Calculated properties

| crystal | symmetry | system | functional | ionization potential [eV] |
|---|---|---|---|---|
| ordered Sn0.5Si0.5O2 (100) surface | P-42_1m, tetragonal | 9.1 Å film | PBEsol+D3(BJ) | 7.35 |
| theta-alumina (100) surface | C2/m, monoclinic | 5.8 Å film | revPBE | 6.85 |
| ordered In0.5Ga0.5P (110) surface | Pmn2_1, orthorhombic | 3.6 Å film | PBE0@PBE | 5.36 |
| ordered In0.6Al0.4P (11-20) surface | R3m, rhombohedral | 6.1 Å film | GGA-PBE | 5.32 |
| In2Sb6Se6Te5S | - | sheet | GGA-PBEsol | 5.36 |
| lead selenite | P2_1/m, monoclinic | 2D sheet, 2 layers | r²SCAN | 6.10 |
| Al5PAs4 | Imm2 | (100) surface, 6.0 Å film | GGA-PBE | 5.37 |
| rutile germanium dioxide (101) surface | - | 9.7 Å film | r²SCAN | 7.75 |